First-principles data

1. Bi2TeO6 [Cmce, No. 64]: r²SCANh E_form -1.2 eV per atom
2. KLi2As [Pmmn]: r²SCAN+rVV10 crystallographic density Dx 2.32 g/cm^3, energy above the lowest-energy combination of other phases -13 meV/atom, E_coh per atom 2.52 eV per atom
3. CuMnVO4 [Cmcm, No. 63]: r²SCANh calculated Eg^dir 2.21 eV, crystallographic density Dx 4.83 g/cm^3, energy above the lowest-energy combination of other phases 19 meV/atom
4. realgar (As4S4) [P21/c]: r²SCAN+rVV10 calculated bandgap 1.8 eV; vs observed: band gap 2.5 eV (realgar)